Calculated properties

Within DFT (PBE), the (100) surface of InGaAl2N4 (I-4) (4.6 Å film) is found to have a CBM depth below vacuum of 3.44 eV.

Within WC, the (11-20) surface of SrCuSb (P63/mmc) (8.9 Å film) is found to have a CBM depth below vacuum of 2.54 eV.